First-principles data

HISS run on TaMoS3Se in Cm, no. 8, freestanding sheet, 3 layers (remark: doubtful) finished: workfunction = 6.17 eV
r2SCAN+D3(BJ)-ATM+SOC run on LaGeI in P-3m1, no. 164, freestanding sheet, 1 layer (remark: doubtful) finished: workfunction = 4.14 eV
HSE12s run on TaPt3Ni in C2/c, no. 15, (001) facet, 4.4 Å film finished: workfunction = 5.10 eV
HSEsol run on Ba2Sr3Pd in Immm, no. 71, (100) facet, 11.0 Å film finished: workfunction = 2.55 eV
r²SCAN run on HfRuPdGa in I-4m2, no. 119, (100) facet, 10.5 Å film finished: workfunction = 4.20 eV
r²SCAN run on Pt5Ni, (010)-oriented slab, about 12 Å thick, with Pd for the outermost Pt (remark: doubtful) finished: workfunction = 4.95 eV
MS-B86bl run on BaAg2Sn2 in I4/mmm, no. 139, (100) facet, 9.6 Å film finished: workfunction = 3.54 eV
HISS run on RhCu4Al5 in P4/m, no. 83, (110) facet, 4.6 Å film finished: workfunction = 4.25 eV